DFT results

According to HSE06 on r2SCAN geometries, a Zn atom (bonded to 5 O; 3.93 Å from the defect) at interstitial H (charge +1; as a hydroxyl; nearest metals Zn at 2.3 Å, Ga at 2.5 Å, In at 2.6 Å, Zn at 2.8 Å and In at 2.9 Å) in amorphous InGaZnO4 with a low mass density of 5.53 g cm⁻³ (remark: such values missed their lab check; a learned potential made the glass) has a quadrupole coupling C_Q of ⁶⁷Zn of 21.6 MHz.
At the transition-state theory on optB88-vdW//r2SCAN+rVV10 level, triethylaluminium adsorbed on methylated a-SiO2 (SiOCH model) with 2.8 Si-CH3 and 1.4 OH per nm² (surface cell area 1.45 nm², p = 10 Pa) (remark: not checked against measurements; one patch of a glass that a learned potential made; the slab may have a lower form) shows a log10 of the equilibrium fractional coverage by the intact molecule, ignoring reactions (250 °C) of -4.3.
At the r2SCAN molecular dynamics level, the recoil ejection of F from the surface of fluorinated monoclinic HfO2(001), with 7.6 bridging F per nm² (1.06 nm² slab at 0 K, outermost F with 2 bonds to substrate Hf, launched at 8.735 eV along the outward normal, single run) (remark: the fragment may still share charge with the slab where its flight was stopped) shows a greatest force pulling the F back of 3.36 eV/Å, a rise of the F at the greatest force of 0.89 Å, an angle of its flight from the normal (as the F comes clear) of 8 degrees, a kinetic energy of its lateral motion (as the F comes clear) of 0.04 eV, a kinetic energy of the slab (as the F comes clear) of 0.32 eV and a largest displacement in the slab (as the F comes clear) of 0.33 Å.
According to r2SCAN + Landauer transport, F at a (10-12)[1-210] STGB in hcp Ru (substitutional (Ru replaced), solute loading 5.84 atoms per nm²) (remark: this method missed its lab check on pure metals' clean boundaries; the solute changed the boundary's structure; may not be converged) has a specific resistance added to the clean boundary's of 0.165 fΩ m², a specific resistance of 0.709 fΩ m², a mean electron reflection probability of 55.3 % and a Landauer conductance per area of 0.7796 ×10¹⁵ S/m².